Computed values

compound  space group  case  method  remark  electron effective mass m* [m0]  experiment
SrGaSiH  No. 156  (0001) in-plane biaxial strain of -2%  GGA-PBEsol  -  0.31  -
moissanite-6H (silicon carbide)  -  uniaxial [0001] strain of +3%, laterally clamped  GGA-PBEsol  -  0.67  unstrained SiC (6H, P63mc): electron mass = 0.69 m_e
rutile stannic oxide  No. 136  -  mBJ  -  0.29  electron mass = 0.3 m_e (density-of-states)
BaCu2Se2  No. 139  (001) in-plane biaxial strain of -0.5%  GGA-PBE  -  0.21  -
ScAl2N3  No. 119  -  r²SCAN  -  0.49  -
ScInN2  No. 123  at p = 12 GPa  GGA-PBEsol  doubtful  0.30  -
half-Heusler TiNiGe  No. 216  -  WC  -  0.90  -
ScAlN2  P4/mmm  -1.5% uniaxial strain along [110]  LDA  -  0.19  -
cubic zinc(II) selenide  -  at p = 0.5 GPa  PBE+D3(BJ)  -  0.10  ZnSe (F-43m) at ambient pressure: electron mass = 0.137 m_e (bare mass, polaron effect removed, cyclotron resonance)
AlBNP  No. 156  -  GGA-PBEsol  -  0.42  -
rhombohedral barium titanium oxide  No. 160  -1.5% uniaxial deformation along [0001]  GGA-PBE  -  0.86  unstrained BaTiO3 (phase not stated): electron mass = 10 m_e (smallest effective mass, slightly oxygen-deficient)
NaTaN2  R-3m  -2.4% biaxial strain in the (11-20) plane  GGA-PBEsol  doubtful  0.56  -
GaBAs2  No. 115  -  GGA-PBEsol  -  0.24  -
InAlN2  R-3m  +3.38% shear strain between [1-100] and [0001]  LDA  -  0.32  -
CaMgS2  P4/mmm  -  r²SCAN  -  0.35  -
CsYTe2  No. 166  -  GGA-PBEsol  -  0.42  -
vacancy-ordered double perovskite cesium hexachlorostannate(IV)  No. 225  at p = 4.5 GPa  GGA-PBEsol  -  0.37  -
delafossite silver indium oxide  No. 166  (0001) in-plane biaxial strain of +1%  GGA-PBEsol  doubtful: the gap is so narrow that the bands may be inverted  0.31  -
wolframite-type indium tantalate  -  -  GGA-PBEsol  -  1.02  -
matlockite-type BaFBr  -  -  GGA-PBE  -  0.55  -
CaZn2P2  No. 164  uniaxial [0001] strain of -3%, laterally clamped  BLYP  -  0.21  -
BN  F-43m  +2% biaxial strain in the (110) plane  GGA-PBEsol  -  0.38  -
B2PN  No. 8  -  AM05  doubtful  0.43  -
AlGaP2  No. 115  -  mBJ  doubtful  0.48  -
antifluorite lithium selenide  -  uniaxial [001] strain of +1.6%, laterally clamped  GGA-PBEsol  -  0.37  -
zinc-blende cuprous chloride  No. 216  -  r²SCAN  -  0.27  electron mass = 0.4 m_e (cubic (Td), single crystal)
hexagonal lithium phosphide  -  (11-20) in-plane biaxial strain of +1%  r²SCAN  -  0.31  -
wurtzite AlN  P63mc  +4.5% biaxial strain in the (0001) plane, other dimensions held  r²SCAN  -  0.28  -
sphalerite zinc telluride  -  (001) in-plane biaxial strain of -1.2%  GGA-PBEsol  -  0.09  unstrained ZnTe (F-43m): electron mass = 0.12 m_e (average weighted mass)
Sr4Se3S  Pm-3m  -  GGA-PBE  -  0.36  -
alpha-Zr2N2S  -  (0001) in-plane biaxial strain of +1%  mBJ  -  0.47  -
sodium indate  No. 166  -2.25% uniaxial deformation along [0001]  PBE+D3(BJ)  -  0.28  -